* monoclinic MgAu₂Sn in Pm, monoclinic: rMS-RPBEl D(E) averaged from about 0.2 eV below to about 0.2 eV above EF 0.332 states/eV per atom, mean Fermi velocity ⟨vF⟩ 8.735 10⁵ m/s
* BaTiMnBi2O in Pmmm: PBEsol+DMFT maximum PM-phase persistent d-shell moment 3.789 μ_B, instantaneous d-shell moment (maximum over sites) 3.903 μ_B
* orthorhombic Y₂NiAg in Amm2, orthorhombic: PET-OMat-S (machine-learned potential) min. optical phonon freq. at Γ (imag. as negative) 93.32 cm^-1
* trigonal GaBNP in P3m1, trigonal, -3% (101̄0) biaxial strain: PET-OMat-S (machine-learned potential) E(ε) − E(0) 28.12 meV/atom, average of the two in-plane principal stresses (tension taken as positive) -12.90 GPa
* TaAs in I41md, +1% uniaxial strain along [001]: HISS mean atomic volume 17.1 A^3/atom
* L12 Ni3Pd in Pm-3m: r2SCAN meta-GGA (remark: without LO-TO splitting) highest Γ-point phonon frequency 272 cm^-1
* trigonal Ba₃Bi₂ in P3̄m1, trigonal: r2SCAN meta-GGA mean atomic volume 47.0 A^3/atom
* orthorhombic Rb₃AgF₄ in Immm, orthorhombic: r2SCAN meta-GGA enthalpy of formation -2.42 eV/atom
* cubic HgF₂: GW (G0W0@PBE) calculated direct gap Eg,dir 2.680 eV
* tetragonal ordered Pt₃In₀.₅Al₀.₅ in P4/mmm, tetragonal: DFT (PBEsol) min. optical phonon freq. at Γ (imag. as negative) 73.52 cm^-1
* cubic ZnNi₂Sb in Fm3̄m, cubic: optB88-vdW enthalpy of formation -0.07 eV/atom
* cubic Li₃Sn in Fm3̄m, cubic, pressure: 3 GPa: r2SCAN+D3(BJ) calculated VBM–CBM gap 0.00 eV